DFT results

amorphous InGaZnO4 (cooled at 3 K/ps), O atom (bonded to 2 In, 1 Ga and 1 Zn; 3.41 Å from the defect) at interstitial H (charge +1; as a hydroxyl; nearest metals Ga at 2.4 Å, Zn at 2.5 Å, In at 2.6 Å, In at 3.1 Å and Zn at 3.1 Å)
functional: HSE06 on r²SCAN geometries
remark: such values missed their lab check; a learned potential made the glass
oxygen-17 quadrupolar coupling C_Q: 1.60 MHz